Computed values

According to hybrid DFT (HSE06), the huntite-type YSc$_{3}$B$_{4}$O$_{12}$(11-23) surface (outermost layer O, subsurface a half-occupied layer of B, Y, O (out of 3 O), O, O, a half-occupied layer of Sc, B, O, 2 O, a half-occupied layer of O and Sc, from the bulk band edges) has a VBM depth below vacuum of 8.00 eV.
At the hybrid DFT (HSE06) level, the tetragonal RhAsO$_{4}$(1 0 0) surface (I4$_{1}$md, No. 109) (outermost layer O, subsurface RhAsO$_{2}$, from the bulk band edges) shows a VBM depth below vacuum of 7.57 eV.
At the hybrid DFT (HSE06) level, the monoclinic CrScY$_{2}$S$_{6}$(1 1 1) surface (P2$_{1}$/c, No. 14) (outermost layer S, subsurface 3 S, from the bulk band edges) shows a VBM depth below vacuum of 6.65 eV.
According to DFT (r2SCAN), the rhombohedral IrCaSr$_{3}$O$_{6}$(02-21) surface (R-3c, No. 167) (outermost layer O, subsurface SrCaO (out of SrCaO$_{2}$) and O, from the bulk band edges) has a VBM depth below vacuum of 2.93 eV.